DFT results

Formula  Space group  Case  experiment  Method  Remark  Computed energy gap [eV]
rhombohedral Mn3SnP  R-3m  -  -  GGA-PBE  -  0.0
HfTiO4  I-4m2  -1% biaxial strain in the (001) plane  HfTiO4 (orthorhombic, Pbcn): optical gap = 3.42 eV (film, annealed, indirect allowed transition, XPS Hf:Ti 0.38:0.62, optical absorption)  GW (G0W0@PBE)  -  4.1
rhombohedral InAlO3  R32  +2% (10-10) biaxial strain  -  HSE06@PBE  -  4.0
WS2  -  sheet, +6% uniaxial strain along a shortest lattice vector, other dimensions held  -  GFN1-xTB (tight binding)  -  0.0
Ga2AlP3  P3m1  -2% uniaxial strain along [0001]  -  GW (G0W0@PBE)  -  2.0
hexagonal ordered In0.75Ga0.25N  P63mc  +2% (10-10) biaxial strain  -  DFT-LDA  -  0.0
cubic BaTiO3  Pm-3m  -0.5% uniaxial strain along [110]  unstrained BaTiO3 (Pm-3m): band gap = 3.41 eV (thermal gap from high-temperature equilibrium conductivity (above 600 C), conductivity minimum vs PO2)  DFT-LDA  -  1.7
tetragonal Cu2Co2AsSb  P4mm  uniaxial [110] strain of +1.5%  -  GGA-PBE  -  0.0
zinc-blende ZnS  F-43m  +2.4% uniaxial strain along [111]  unstrained ZnS (β, F-43m): band gap = 3.6 eV (0 K)  GGA-PBEsol  -  2.0
rhombohedral ZrW3TiC5  R3m  at 6 gigapascals  -  optB88-vdW  -  0.0
rutile SnO2  P42/mnm  +3% uniaxial strain along [001]  unstrained SnO2 (P42/mnm): band gap = 3.47 eV (298 K)  GW (G0W0@PBE)  -  2.1
orthorhombic VOCl  Pmmn  (001) plane strained biaxially by -2.4%, remaining dimensions unchanged  unstrained VOCl (Pmmn): band gap = 2.1 eV  LAK  -  0.3
hexagonal ZrCo6Ge6  P6/mmm  (0001) plane strained biaxially by +3%, remaining dimensions unchanged  -  GGA-PBE  -  0.0
CuGaCl4  Cmmm  -  -  PBE+D3  doubtful: the gap is so narrow that the bands may be crossed or inverted  0.1
monoclinic Sc5Al2P7  C2/m  +1% (010) biaxial strain  -  vdW-DF-cx  -  0.0
NaCl-type SrO  -  -  band gap = 5.8 eV  PBE0@PBE  -  5.8